r²SCAN with HSE06 band edges gives interstitial Ca in CaGe4O9 (space group C2) (remark: further charges may be stable) a number of unpaired electrons in the +2 charge state of 0.00 and a number of unpaired electrons in the +1 charge state of 1. r²SCAN+U gives the (001) surface plane of monoclinic B2 Co1 O6 Sr2 (space group C2/m, no. 12) (top layer Sr, then 2 O) a vertical relaxation of surface strontium (negative towards the centre of the slab) of -0.14 Å.